First-principles data

1. clean InN(0001)-2×2 with In adatoms, reaction Ga(CH3)3(g) → Ga(CH3)2* + CH3* (dissociative adsorption; Ga(CH3)2 goes to the In adatom and CH3 to the In rest atom) at an adatom and the nearest rest atom (bare In and bare In), 1.30 nm² cell: r²SCAN+rVV10 Ga-In bond length of the newly formed bond in the product 2.76 Å, C-In bond length of the newly formed bond in the product 2.19 Å
2. clean Cu(110), ordered monolayer of the amine C8H19N (R-NH2 → RNH2*, R = octyl): optB88-vdW on rev-vdW-DF2 geometries (remark: this kind of calculation missed its lab check) optimal packing density among 3.72, 4.46 and 5.58 (lowest energy per molecule) 3.72 molecules/nm²
3. hydroxylated anatase TiO2(001) at a terminal OH coverage of 4.7 nm⁻², Ti atom (in C4H13N2OTi; bonded to O and 2 N, and to O of the surface) of the adsorbed product of the step O-Ti(NMe2)3* + OH → O-Ti(NMe2)2(OH)* + NMe2 (earlier: Ti(NMe2)4 binds at O-H and loses NMe2 as HNMe2), adsorbate coverage of 0.78 per nm²: HSE06 ΔSCF on r²SCAN+rVV10 geometries (remark: its lab check passed, but had no case like this; the real surface's full reconstruction is left out; the product may have lower forms; less sure for a transition metal in a compound) E_B(Ti 2p3/2) − E_B(substrate Ti 2p3/2) -2.38 eV
4. a-InGaZnO4 at a low density of 5.53 g/cm³, In atom (neighbours O at 2.07, 2.08, 2.09, 2.11 and 2.20 Å; nearest metal In at 2.98 Å; 2.6 Å from the defect) at interstitial H (charge +1; as a hydroxyl; nearest metals In at 2.5 Å, In at 2.6 Å, Ga at 2.9 Å, In at 3.2 Å and In at 3.5 Å): r2SCAN (remark: such values missed their lab check, which had only other elements; a learned potential made the glass) nuclear quadrupole interaction constant C_Q(¹¹⁵In) 203 MHz, asymmetry parameter η of the electric field gradient tensor 0.64
5. amorphous phase of In-Ga-Zn-O with 2:1:2 cation stoichiometry, O atom (bonded to 2 In and 2 Zn; 3.15 Å from the defect) at an O vacancy with one H 2.1 Å away (charge -1; as H on metal; the missing O was bonded to 3 In and 1 Zn; the metals nearest to the vacant site are Zn at 1.7 Å, In at 1.7 Å, In at 2.1 Å, In at 2.6 Å and Zn at 3.6 Å): HSE06 on r²SCAN geometries (remark: such values missed their lab check; a learned potential made the glass; it may ionize in a larger cell; metals trap two of the electrons, and in HSE06 such forms are almost never as stable as charge +1) ¹⁷O quadrupolar coupling constant C_Q -2.19 MHz
6. F-terminated m-ZrO2(-111) (18.0 F nm⁻²), reaction Zr(CH3COO)3* + F* + CH3COOH(g) → Zr(CH3COO)4* + HF(g) at a top Zr atom (originally bonded to 6 F; already out on the surface, 6.4 Å from its lattice site), reconstructed surface, 1.33 nm² cell: RPBE//r²SCAN+rVV10 (remark: not checked against measurements; includes a rearrangement of the surface; the surface has many rebuilt forms, and lower ones may exist; the surface is metastable, as it has a lower form) energy change on ligand uptake 0.51 eV
7. HfO2 (Pca21, No. 29), scandium–silicon complex (Sc_Hf–Si_Hf), charge 0, spin 1/2, about C1 symmetry, nucleus: Hf with 7 O at 2.05 to 2.37 Å, 3.57 Å from the atom with the most spin: r²SCAN on HSE06 geometries (remark: a lower, rearranged state exists; the electron may be partly the host's own; the isotropic part lacks core polarization) A_iso(¹⁷⁷Hf) -5.16 MHz, axial part (A∥ − A_iso)/2 of the ¹⁷⁷Hf hyperfine tensor 0.13 MHz
8. ZnO:V (P63mc, [V] = 2.6×10²¹ cm⁻³, 6.25% of Zn sites), neutral dopants arranged periodically, fixed undoped r2SCAN cell, without spin-orbit interaction: TASK on r²SCAN geometries (remark: not checked against measurements; dopant states pin the Fermi level, so the carrier count is an estimate) computed ε̄_d(maj) − E_V of the in-gap V d level, majority spin 1.95 eV, computed bottom of the majority-spin vanadium d band inside the band gap above the valence-band edge 1.89 eV, computed top of the majority-spin V d impurity band in the band gap, measured from the valence band maximum 2.04 eV, occupancy of the majority-spin in-gap V d level 100 %, localisation on the V atom of the majority-spin in-gap V d band 83 %
9. the reaction N2O* → NO* + N* on Mo(110) precovered with 10.7 O per nm², 1.12 nm² cell: optB88-vdW//rev-vdW-DF2 (remark: not checked against measurements; the layer rearranges into a higher form than its reference, and a lower one may exist; an adsorbed state may be short-lived; it may split as it lands; the layer has a lower arrangement that the search missed) energy change of the surface reaction, each species adsorbed on its own -2.29 eV
10. SiH2Cl2* → SiHCl2* + H* step on Si-terminated NbSi2(10-12) at a CH3O precoverage of 7.8 nm⁻², periodic surface cell of 1.53 square nanometres: harmonic transition-state theory on rev-vdW-DF2 (remark: this method missed its lab check on clean surfaces' barriers; the saddle has no imaginary mode on a rigid slab; the surface itself rearranges; the layer rearranges into a higher form than its reference, and a lower one may exist) base-10 logarithm of the reaction probability per incident gas molecule at 300 °C, if not blocked by the layer -14.9
11. α-cristobalite SiO2(101) with 4.9 single silanols per nm², C atom (bonded to 3 H and C; one of 2 alike) of intact adsorbed InMe2(OiPr), coverage 0.61 per nm²: r²SCAN on r²SCAN+rVV10 geometries (remark: at best metastable, as a reacted form is lower) Bader charge on C in the ground state 0.02 e, net Bader charge of the core-ionized carbon atom, core-hole charge included -1.11 e, change in adsorbate Bader electron population from the ground state to the core-hole state (overestimates electron transfer) 0.06, CLS_max − CLS_min for C 1s over like atoms (initial state) 0.35 eV
12. wurtzite AlN (P63mc, No. 186), germanium–vacancy complex (Ge_Al–V_N), charge -1, spin 1/2, about Cs symmetry, nucleus: Al with 3 N at 1.94 to 1.98 Å, with the most spin: HSE06 (remark: this charge is never the stable one; the isotropic part lacks core polarization) ²⁷Al isotropic hyperfine coupling constant 39.6 MHz, ²⁷Al anisotropic hyperfine constant b (A∥ = a + 2b) 8.52 MHz
13. 4H-SiC, gallium–titanium complex (Ga_Si–Ti_Si), 4H polytype, charge 0, spin 1/2, on the hexagonal site of Si and the quasi-cubic site of Si, about Cs symmetry, nucleus: Si with 4 C at 1.85 to 1.90 Å, 1.85 Å from the atom with the most spin, mean of 2 alike: PBEsol on HSE06 geometries (remark: probably depends on the cell's size; the isotropic part lacks core polarization) isotropic hyperfine interaction with the ²⁹Si nucleus 6.61 MHz, ²⁹Si anisotropic hyperfine parameter b (with A∥ = a + 2b) -0.31 MHz
14. B1 MgO, rhenium-for-magnesium substitution (Re_Mg), charge-state-specific ground-state geometry: r2SCAN (remark: the supercell may bias an open shell's anisotropy; not checked against measurements) lowest principal elastic dipole moment at charge +1 and E_F = E_v (positive sign: defect expands the lattice) 2.8 eV, P_2 (principal elastic dipole components ordered P_1 ≤ P_2 ≤ P_3, positive = expansive), q = +1, E_F = E_VBM 4.7 eV, P_max(q = +1, E_F = E_VBM), largest eigenvalue of the elastic dipole tensor (positive = expansion) 4.7 eV
15. Rh (Fm-3m), cleavage through a sheet of Fe on Rh sites in the (111) plane, 4.0 Fe per nm² or 1 per 4 primitive cells of the plane, neutral cell, cut between atomic planes 2.19 Å apart, with Fe in the crystal before cleaving: r2SCAN (remark: r2SCAN probably overstates the clean faces' magnetism) QTAIM atomic charge q(Fe) 0.80 e, nearest Fe–Rh separation 2.671 Å, local magnetic moment on Fe 3.42 μB, out-of-plane expansion at the sheet 0.01 Å
16. protonolysis reaction W(NH2)F5(g) + NH3(g) → W(NH2)2F4(g) + HF(g): ωB97X-D3(BJ) (ωB97X-V for some structures) entropy of activation at 298 K with respect to the free reactants (singlet channel, 1 bar standard state) -162.4 J/(mol K), vibrational zero-point component of Δ‡H on the singlet PES referenced to the separated reactants 7.1 kJ mol⁻¹
17. amorphous Al2O3 with 7.2 OH per nm², band of the symmetric Si-C stretch of CH3 bonded to Si (mixed with the Al-O stretch of O bonded to Al and Si; one mode per cell) at the reacting site after the step O-H* + SiMe3(NMe2) → O-SiMe3* + HNMe2, 1.1 nm² cell: rev-vdW-DF2 (remark: one small patch, and a learned potential made the glass; the product may have lower forms) average length of the stretching bonds 1.884 Å
18. Rh(CO) on Al/Rh-terminated RhAl(110) with 11.9 preadsorbed Al atoms/nm², periodic surface cell of 1.01 square nanometres: r²SCAN+rVV10//rev-vdW-DF2 (remark: the same calculation in rev-vdW-DF2 missed its lab check on clean surfaces) energy of formation from Rh(s), CH4(g), H2O(g) and H2(g) -0.33 eV, adsorption energy difference from the bare surface (positive if weaker) -2.25 eV
19. monoclinic ZrO2 (P21/c), Sc on Zr's site next to Sc on Zr's site, charge -1, spin 1/2, about C1 symmetry, nucleus: O with 2 Sc at 2.15 to 2.19 Å and 1 Zr at 2.24 Å, with the most spin: PBEsol on HSE06 geometries (remark: this charge is never the stable one) ¹⁷O Fermi contact term -20.1 MHz, electron–nuclear dipolar coupling constant T for ¹⁷O (A∥ = A_iso + 2T) -86.1 MHz, electric quadrupole interaction constant eQV_zz/h of O-17 -9.80 MHz, Voronoi atomic spin population ρ 0.601 electrons
20. ligand redistribution WHBr4(g) + SiH4(g) → WH2Br3(g) + SiH3Br(g): ωB97X-D3(BJ) newly formed W–H bond distance in product 1 1.66 Å, W–H Mayer bond order in the first product (new bond) 0.92, W Hirshfeld charge (first product) 0.35 e, length of the new silicon–bromine bond in the second reaction product 2.21 Å, Si–Br Mayer bond order in the second product (new bond) 1.13, q(Si) (Hirshfeld, second product) 0.31 e
21. 4-atom Re cluster on the bare TaC(100) surface, non-reacted adsorption configuration: PBEsol (remark: the same calculation in r2SCAN+rVV10 missed its lab check) energy of the non-flat (heaped or upright) geometry referenced to the flat-lying geometry 3.46 eV
22. alpha-quartz GeO2 (P3121, No. 152), fluorine–vacancy complex (F_O–V_Ge), charge 0, spin 1/2, about C1 symmetry, nucleus: Ge with 4 O at 1.74 to 1.77 Å, 1.77 Å from the atom with the most spin: PBEsol on HSE06 geometries C_Q(⁷³Ge) 10.1 MHz, Voronoi atomic spin population ρ -0.005 electrons
23. bare Cu2O(111), surface Cu atom (bonded to O, and to N of the adsorbate; 0.3 Å below the adsorbate-free surface's top heavy atom) beside intact adsorbed SiMe3(NMe2), coverage 0.81 per nm²: PBEsol ΔSCF on r²SCAN+rVV10 geometries (remark: its lab check passed, but had no case like this; another termination may be more stable; the surface is metastable, as it has a lower form; less sure for a transition metal in a compound) E_B(Cu 2p3/2) − E_B(substrate Cu 2p3/2) 0.30 eV
24. sphalerite (ZnS), boron-for-sulfur substitution (B_S): DD-RSH-CAM (remark: this charge state isn't settled) shortest B–Zn separation, defect charge -2 2.02 Å, boron displacement from the lattice site in the -2 charge state 0.07 Å
25. vanadium on Mo's site beside an adatom of H in free-standing monolayer 2H-MoTe2: dielectric-dependent range-separated hybrid r²SCAN (remark: the same atoms are lower as another defect; its spin or shape changed in this method; a charge is only barely stable; such values missed their lab check) E(1+/0) - E_VBM 0.12 eV, E_CBM - E(1+/0) 1.78 eV, (+1/0) charge transition level relative to the vacuum level -5.28 eV
26. Ta(NtBu)(NEt2)3 adsorbed on bare Pd(111), adsorbed without dissociation, 0.61/nm²: vdW-DF2 (remark: the same calculation in r2SCAN+rVV10 missed its lab check) adsorption energy, defined as E(adsorbate/surface) − E(surface) − E(free adsorbate) -0.98 eV
27. α-Ge, indium–fluorine complex (In_Ge–F_i), at the measured lattice, charge 0, C1 but nearly Cs symmetry, atom: the defect's F, with 1 Ge and 1 In as neighbours: r2SCAN (remark: the cell may be too small) maximum eigenvalue of the atom's 3×3 on-site Hessian block (all other atoms frozen) 19.0 eV/Å², intermediate principal value of the onsite force-constant tensor Φ_ii (all other atoms clamped) 3.61 eV/Å², on-site force constant along the softest direction (all other atoms fixed) 0.80 eV/Å²
28. interstitial H near the interface of HfO2 on Si(001), 0.8 Å into the amorphous HfO2 from interface 2, the lower (001) face of Si against HfO2, bonded to 1 O at charge +1, bonded to 2 Hf at charge -1: TASK (remark: one site in one model; one charge is only metastable; its rebonding leaves an atom further out short of a bond; its depth differs with its charge; the same calculation in HSE06 missed its lab check) thermodynamic charge-state transition energy (0/-1) from the top of the silicon valence band -0.31 eV
29. diamond (Fd-3m) with 3.12% of the C atoms replaced by Al (5.5×10²¹ cm⁻³), neutral dopants arranged periodically, fixed undoped r2SCAN cell, without spin-orbit interaction: HSE06 on r²SCAN geometries (remark: not checked against measurements; its carriers are neither clearly free nor bound; the valence band edge is ill-defined) doping-induced shift of the lowest VBM-derived level -1.493 eV, spectral weight w of the lowest-lying state split from the VB edge 28 %, doping shift ΔE_v of the second-lowest-energy component of the split VB edge 1.058 eV, spectral weight of the second-lowest sublevel of the split valence band edge 66 %
30. diamond cubic Si (Fd-3m), Sb on Si's site next to Sb on Si's site, net spin 0 μB at charge +2 and 1 μB at charge +1: HSE06 (remark: the pair isn't bound at some charges; depends on the cell's size; such energies were too low in their lab check) E_em for electron capture at q = +2 (vertical, if radiative) 0.23 eV, vertical excitation energy from the defect level to the CBM, initial charge state +1 0.26 eV, vertical optical emission energy, defect to valence band, charge +1 before capture 0.88 eV, vertical photoionisation energy for hole release from charge state +2 0.90 eV
31. Mg impurity at a coherent Ir(111)–Ru(0001) interface, solute coverage 1 atom per 0.77 nm², 1:1 coincidence cell, 0° rotation, Ru strained 0.5% and 0.5%: r2SCAN (remark: this method missed its lab check; an idealized interface, with no sites tried inside the Ru; the conductor would break within itself first) free-surface minus interface segregation energy per solute atom (Rice-Wang, negative = embrittling), with the solute on the Ru fracture surface 0.05 eV, change in the Griffith work of interfacial separation due to the solute (solute on the Ru fracture surface) 0.01 J/m^2
32. COOH adsorbed on Ru(0001) precovered with 1.9 (MeCp) per nm², 1.59 nm² cell: rev-vdW-DF2 (remark: this method missed its lab check on clean surfaces; the clean surface's cell may differ in width) adsorption energy difference from the bare surface (positive if weaker) -0.16 eV